Simulation summary

SrMgAu2Sn (I-4m2, No. 119) by r²SCAN => density of states at the Fermi level with spin-orbit coupling 0.57 per eV per atom